Computed values

crystal  symmetry  system  functional  Bader charge of Ga (ground state) [e]  change in the Bader charge of Ga (from the perfect crystal) [e]
wurtzite GaN  -  sulfur replacing nitrogen complexed with calcium replacing gallium (S_N–Ca_Ga), charge 0, atom: Ga with 3 N at 1.91 to 1.93 Å and 1 S at 2.23 Å, 2.2 Å from the defect  r²SCAN  1.55  -0.06
zinc-blende GaP  F-43m  S on P's site next to interstitial H, charge 0, atom: Ga with 1 H at 1.62 Å and 3 P at 2.33 Å, 1.6 Å from the defect  r²SCAN  0.84  0.04